First-principles data

| crystal | functional | remark | energy of the broken-symmetry triplet relative to the quintet [kJ/mol] |
|---|---|---|---|
| gaseous VF | PBE0-D3(BJ) | - | 77.5 |
| gaseous VCl | PBE0-D3(BJ) | - | 78.4 |
| gaseous NbI | PBE0-D3(BJ) | - | 67.5 |
| gaseous RuBr2 | ωB97M(2)//PBE0-D3(BJ) | spin-orbit coupling is treated only roughly | 83.6 |
| gaseous NbF | ωB97M(2)//PBE0-D3(BJ) | - | 48.5 |
| gaseous WI2 | PBE0-D3(BJ) | - | 71.8 |
| gaseous RuF2 | ωB97M-V//PBE0-D3(BJ) | spin-orbit coupling is treated only roughly | 53.8 |